Calculated properties

[r2SCAN+rVV10] Ni3Cu3Al2 intermetallic [R3m]: density of states N(E) averaged over approximately E_F ± 0.4 eV = 0.514 states/eV per atom
[r2SCAN+D3(BJ)-ATM] Cd6S5Se [C222]: m_h* (harmonic average over directions) = 0.332 m0
[GGA-PBEsol] Ni3Fe intermetallic [P4/mmm], Li_Ni (next to 12 Ni), 1 out of 24: substitutional energy = 0.05 eV
[WC] Al5P2As2Sb(0 1 0) [Cm], t_film = 6.0 Å (remark: doubtful: it includes the strain energy of another functional's geometry): surface energy σ = 0.88 J m-2
[HISS+SOC] francium copper oxide (FrCuO) [Cmcm]: calculated band gap = 2.49 eV
[r²SCAN] Zr5NbFe3Zn3 intermetallic [Cmm2]: ρ = 7.374 g/cm³, nearest-neighbor distance averaged over all atoms = 2.741 angstrom, lattice constant a = 4.599 angstrom, unit cell dimension b = 13.80 angstrom, c-axis lattice parameter = 6.479 angstrom, average bond length from Nb to its 12 closest atoms = 2.904 angstrom
[r2SCAN+SOC] Pb5CdS3Se3 [Pmm2], Cl_S (site 1 of 3), 1 out of 6 (remark: doubtful: it includes the strain energy of another functional's geometry): substitutional energy = -0.38 eV
[r²SCAN] zinc titanium fluoride (ZnTiF6) [R-3], Ga_Zn, 1 out of 4: lattice constant a = 5.098 angstrom, c-axis lattice parameter = 13.52 angstrom, average bond length at the dopant site (6 nearest neighbors) = 1.897 angstrom, ΔV/V (per-atom volumes) = -1.857 %